Simulation summary

crystal; method; remark; result
amorphous La–Ti–Ta–O (13.6 at.% La, 10.9 at.% Ti, 9.5 at.% Ta and 66 at.% O); r2SCAN+rVV10; a learned potential made the glass; "density 6.157 g/cm3; Young's modulus of elasticity 90.2 GPa; cation coordination number (mean) 6.35; mean bond distance 2.212 Å; formation energy relative to the pure elements -3.46 eV per atom"
amorphous Ga–In–Zr–O (15.1 at.% Ga, 11.7 at.% In, 11 at.% Zr and 62.2 at.% O); r2SCAN+rVV10; a learned potential made the glass; "density 5.790 g/cm3; Young's modulus of elasticity 117 GPa; cation coordination number (mean) 5.44; mean bond distance 2.057 Å; formation energy relative to the pure elements -2.47 eV per atom"
amorphous GeSbSe (atomic ratio Ge:Sb:Se = 7:12:81); r2SCAN+rVV10; a learned potential made the glass; "density 4.514 g/cm3; Young's modulus of elasticity 14.7 GPa; mean coordination number 2.28; mean bond distance 2.453 Å; formation energy relative to the pure elements -0.0502 eV per atom"
FeZrSiP glass (atomic ratio Fe:Zr:Si:P = 82:5:8:5); DFT (r2SCAN); a learned potential made the glass; "density 7.204 g/cm3; mean coordination number 12.5; mean bond distance 2.613 Å; formation energy relative to the pure elements -0.0522 eV per atom"
amorphous Hf–La–O (27.9 at.% Hf, 6.5 at.% La and 65.6 at.% O); r2SCAN+rVV10; a learned potential made the glass; "density 8.734 g/cm3; Young's modulus of elasticity 133 GPa; cation coordination number (mean) 6.47; mean bond distance 2.186 Å; formation energy relative to the pure elements -3.76 eV per atom"
amorphous GaPSe (atomic ratio Ga:P:Se = 8:12:80); r2SCAN+rVV10; a learned potential made the glass; "density 4.081 g/cm3; Young's modulus of elasticity 15.3 GPa; mean coordination number 2.36; mean bond distance 2.347 Å; formation energy relative to the pure elements -0.0684 eV per atom"
amorphous Zr54Si35Hf11 oxide; r2SCAN+rVV10; a learned potential made the glass; "density 4.852 g/cm3; Young's modulus of elasticity 109 GPa; cation coordination number (mean) 5.58; mean bond distance 2.000 Å; formation energy relative to the pure elements -3.39 eV per atom"
amorphous Si–Ca–O (24.8 at.% Si, 12.8 at.% Ca and 62.4 at.% O); r2SCAN+rVV10; a learned potential made the glass; "density 2.666 g/cm3; Young's modulus of elasticity 68.6 GPa; cation coordination number (mean) 4.63; mean bond distance 1.950 Å; formation energy relative to the pure elements -3.13 eV per atom"
amorphous Hf–Si–La–O–N (22.4 at.% Hf, 10.2 at.% Si, 2.5 at.% La, 57.2 at.% O and 7.8 at.% N); r2SCAN+rVV10; a learned potential made the glass; "density 7.148 g/cm3; Young's modulus of elasticity 117 GPa; cation coordination number (mean) 5.55; mean bond distance 2.045 Å; formation energy relative to the pure elements -3.23 eV per atom"
amorphous Si–Al–Y–O–N (26.5 at.% Si, 6.8 at.% Al, 6.8 at.% Y, 32.9 at.% O and 27 at.% N); r2SCAN+rVV10; a learned potential made the glass; "density 3.355 g/cm3; Young's modulus of elasticity 146 GPa; cation coordination number (mean) 4.46; mean bond distance 1.878 Å; formation energy relative to the pure elements -2.25 eV per atom"
amorphous La–Si–O–N (20.8 at.% La, 20 at.% Si, 35.6 at.% O and 23.7 at.% N); a learned potential; -; "density 4.926 g/cm3; number density 68.23 atoms/nm³; mean coordination number (CN) of cations 5.565"
amorphous Ti–Nb–O (22.6 at.% Ti, 9.2 at.% Nb and 68.2 at.% O); r2SCAN+rVV10; a learned potential made the glass; "density 4.148 g/cm3; Young's modulus of elasticity 101 GPa; cation coordination number (mean) 5.62; mean bond distance 1.947 Å; formation energy relative to the pure elements -3.14 eV per atom"
amorphous Al55Si40B5 oxide; r2SCAN+rVV10; a learned potential made the glass; "density 2.663 g/cm3; Young's modulus of elasticity 96.5 GPa; cation coordination number (mean) 4.19; mean bond distance 1.718 Å; formation energy relative to the pure elements -3.04 eV per atom"
amorphous Al–Mg–O (22.2 at.% Al, 22.2 at.% Mg and 55.6 at.% O); r2SCAN+rVV10; a learned potential made the glass; "density 3.039 g/cm3; Young's modulus of elasticity 141 GPa; cation coordination number (mean) 4.62; mean bond distance 1.919 Å; formation energy relative to the pure elements -3.08 eV per atom"
amorphous Si84B16 oxynitride with 59% N; r2SCAN+rVV10; a learned potential made the glass; "density 2.748 g/cm3; Young's modulus of elasticity 180 GPa; cation coordination number (mean) 3.83; mean bond distance 1.671 Å; formation energy relative to the pure elements -1.71 eV per atom"
amorphous Ge43Se40S17; r2SCAN+rVV10; a learned potential made the glass; "density 4.222 g/cm3; Young's modulus of elasticity 25.2 GPa; mean coordination number 2.83; mean bond distance 2.389 Å; formation energy relative to the pure elements -0.176 eV per atom"
amorphous GaSbSe (atomic ratio Ga:Sb:Se = 5:57:38); r2SCAN+rVV10; a learned potential made the glass; "density 5.573 g/cm3; Young's modulus of elasticity 25.2 GPa; mean coordination number 2.84; mean bond distance 2.729 Å; formation energy relative to the pure elements -0.108 eV per atom"
amorphous Si–Ba–O (32 at.% Si, 2 at.% Ba and 66 at.% O); r2SCAN+rVV10; a learned potential made the glass; "density 2.524 g/cm3; Young's modulus of elasticity 70.4 GPa; cation coordination number (mean) 4.17; mean bond distance 1.737 Å; formation energy relative to the pure elements -3.00 eV per atom"
amorphous Zr31Al29Hf23Ta17 oxide; r2SCAN+rVV10; a learned potential made the glass; "density 6.429 g/cm3; Young's modulus of elasticity 127 GPa; cation coordination number (mean) 5.83; mean bond distance 2.029 Å; formation energy relative to the pure elements -3.43 eV per atom"
amorphous Si–Ca–P–O (22.5 at.% Si, 10.5 at.% Ca, 3.3 at.% P and 63.7 at.% O); r2SCAN+rVV10; a learned potential made the glass; "density 2.592 g/cm3; Young's modulus of elasticity 63.5 GPa; cation coordination number (mean) 4.59; mean bond distance 1.904 Å; formation energy relative to the pure elements -3.05 eV per atom"
amorphous Ta36Al35Hf29 oxide; r2SCAN+rVV10; a learned potential made the glass; "density 6.974 g/cm3; Young's modulus of elasticity 122 GPa; cation coordination number (mean) 5.55; mean bond distance 1.971 Å; formation energy relative to the pure elements -3.28 eV per atom"
amorphous Zr–La–Ti–Si–O (17.8 at.% Zr, 9.1 at.% La, 4.2 at.% Ti, 3.8 at.% Si and 65.2 at.% O); r2SCAN+rVV10; a learned potential made the glass; "density 5.199 g/cm3; Young's modulus of elasticity 101 GPa; cation coordination number (mean) 6.25; mean bond distance 2.196 Å; formation energy relative to the pure elements -3.59 eV per atom"
amorphous Ti–Al–Hf–O (14.1 at.% Ti, 11.6 at.% Al, 9.5 at.% Hf and 64.7 at.% O); r2SCAN+rVV10; a learned potential made the glass; "density 5.409 g/cm3; Young's modulus of elasticity 139 GPa; cation coordination number (mean) 5.53; mean bond distance 1.960 Å; formation energy relative to the pure elements -3.39 eV per atom"
amorphous Al–Si–O (34.8 at.% Al, 4.3 at.% Si and 60.9 at.% O); r2SCAN+rVV10; a learned potential made the glass; "density 3.051 g/cm3; Young's modulus of elasticity 148 GPa; cation coordination number (mean) 4.54; mean bond distance 1.792 Å; formation energy relative to the pure elements -3.18 eV per atom"